Calculated properties

Formula, Method, Remark, Result
I4/mmm SrGa4(101) on top of R-3m PtCoO2(01-12), r2SCAN+rVV10, -, separation work 2.12 J/m²; minimum interfacial distance 1.95 angstrom; interfacial contact potential -0.97 eV
I-42d CuGaSe2(110) covered by F-43m BeTe(110), r2SCAN+rVV10 with HSE06 band edges, this method missed its lab check, E_c(BeTe) - E_c(CuGaSe2) 1.22 eV